clean InAs(110) slab, gain peak (mostly the C-H stretch of CH3 bonded to N; the lower in wavenumber of 2 such) in the infrared difference spectrum (after less before, reacting groups only, field normal to the surface, 20 cm-1 line width) of the step SiMe3(NMe2) → SiMe3* + NMe2*, in-plane cell area of 1.6 nm² | r²SCAN+rVV10 (remark: the product may have lower forms) | harmonic wavenumber 2896 cm-1
Fe on Ga's site with added H near the interface of Si3N4 on the polar faces of GaN, 3.2 Å into the GaN from interface 1, the Ga face, (0001), of GaN against Si3N4 | hybrid DFT (HSE06) (remark: one site in one model; its depth differs with its charge; not checked against measurements) | ΔE_b (positive if bound) with respect to H_i 4.9 Å deep in the GaN, E_F at midgap(GaN) 0.34 eV | E_b (positive = bound) vs. H_i at 4.9 Å depth in GaN, E_F = E_CBM of GaN 1.19 eV
(110)-oriented silicon with hydrogen surface termination outside the reaction site, band of the antisymmetric deformation of SnH3 bonded to Si (2 modes per cell) at the reacting site after the step SnH4(g) → SnH3* + H* (at two bonded surface atoms (bare Si and bare Si)), in-plane cell area of 1.3 nm² | rev-vdW-DF2 (remark: not checked against measurements; the product may have lower forms) | out-of-plane IR intensity per cell 2.4 km/mol
near-interface V_N, Si3N4 on the polar faces of Al0.25Ga0.75N, d = 1.5 Å into a-Si3N4 from the metal-polar (0001) Al0.25Ga0.75N interface (#1), site coordinated by 1 Ga and 2 Si | hybrid DFT (HSE06) (remark: one site in one model; a metastable level; the defect moves or rebonds away from this site; not converged with the cell's size; this method missed its lab check; includes rebonding) | position of the vertical 0 → -1 level above the top of the valence band of Al0.25Ga0.75N 3.88 eV | relaxation energy after the vertical transition from charge 0 to -1 1.68 eV | position of the vertical -1 → 0 level above the top of the valence band of Al0.25Ga0.75N 0.96 eV | relaxation energy after the vertical transition from charge -1 to 0 1.24 eV | offset ΔQ of the potential energy minima in the configuration coordinate diagram, 0/-1 5.2 amu^½ Å
monoclinic hafnia, Zr-In pair (Zr_Hf–In_Hf), charge 0, spin 1/2, about C1 symmetry, nucleus: In with 7 O at 2.09 to 2.49 Å, part of the defect, 2.49 Å from the atom with the most spin | r²SCAN on HSE06 geometries (remark: the isotropic part lacks core polarization) | indium-115 isotropic HFC constant -121 MHz | ¹¹⁵In anisotropic HF coupling A_aniso (A∥ = A_iso + 2A_aniso) 2.32 MHz
the aqueous half-reaction [VOCl2(OH)(H2O)]⁻ + H2O + H⁺ + e⁻ ⇌ [VCl2(OH)2(H2O)2]⁻ | PBE0-D3(BJ)/SMD//B3LYP-D4 with no outer waters (remark: the same calculation in ωB97M-V/SMD missed its lab check; the method's mean absolute error on like measurements is 0.38 V) | standard electrode potential relative to the standard hydrogen electrode (SHE) 0.15 V
amorphous In-Ga-Zn-O (In:Ga:Zn = 4:1:1), O atom (of those within 4 Å) whose 1s level changes most at an O vacancy (charge +2) | LAK with a full core hole on r²SCAN geometries (remark: such values missed their lab check; a learned potential made the glass; some sites include a lasting rearrangement of the glass) | O K-edge onset (σ = 0.25 Mb, 1 eV broadening, calibrated to expt. ZnO peak, avg. of 31 sites) 531.44 eV | O K-edge XANES onset energy (minimum across 31 sites, 0.25 Mb cross-section criterion, 1 eV broadening, energy scale aligned with the measured ZnO peak) 530.02 eV | onset energy E_onset of the O K absorption edge at 0.25 Mb (largest of 31 site values, 1 eV broadening, calibrated against the measured ZnO peak) 532.58 eV | 1σ spread in the O K-edge onset energy across 31 sites 0.53 eV | average O K-edge XAS onset for the 5 atoms with 2 In and 1 Ga nearest neighbors (σ_abs = 0.25 Mb, 1 eV broadening, calibrated against the measured peak of ZnO) 531.76 eV | onset energy E_onset of the O K absorption edge at 0.25 Mb (average of the 4 sites with a first coordination shell of 2 In, 1 Ga and 1 Zn, 1 eV broadening, calibrated against the measured ZnO peak) 531.43 eV
hydroxylated β-Ga2O3(010) at a terminal OH coverage of 5.8 nm⁻² and a bridging OH coverage of 5.8 nm⁻², surface Ga atom (bonded to 5 O, and to O of the adsorbate; 1.7 Å below the adsorbate-free surface's top heavy atom) beside the adsorbed product of the step O-ZnEt* + H2O → O-Zn(OH)* + C2H6 (earlier: ZnEt2 binds at O-H and loses Et as C2H6), adsorbate coverage of 0.73 per nm² | r²SCAN ΔSCF on r²SCAN+rVV10 geometries (remark: its lab check passed, but had no case like this; the product may have lower forms) | Ga 2p3/2 relative binding energy (substrate line set to zero) 0.08 eV | initial-state term of ΔE_B(Ga 2p3/2) relative to the substrate line -0.18 eV | final-state contribution to the Ga 2p3/2 core-level shift relative to the substrate peak 0.26 eV